Task: estimate the TASK result for Si on Zn's site near the interface of amorphous Al2O3 on ZnO(11-20) (2.4 Å into the ZnO from interface 1) (remark: one site in one model; shallow levels aren't counted).
Answer: lowest-energy charge state over the entire ZnO bandgap 2 e